Computed values

* single F-for-O substitution in an amorphous oxide with cation composition In:Ga:Zn = 2:3:1, O site, first coordination shell in the undefected structure: 2 Ga (1.86, 1.87 Å) + 1 In (2.30 Å): HISS (remark: a learned potential made the glass; not checked against measurements; one site in one model; one of its charges may have a lower form; includes a lasting rearrangement of the glass) (+/-) thermodynamic transition level below the conduction band edge -0.30 eV